compound	space group	method	surface energy γ [J/m2]
BiSn₂Sr (10-11)	#166	r2SCAN+rVV10	0.58
Sc₉Ba₁₇Li₉KSi₁₈ (001)	#25	r2SCAN+rVV10	0.39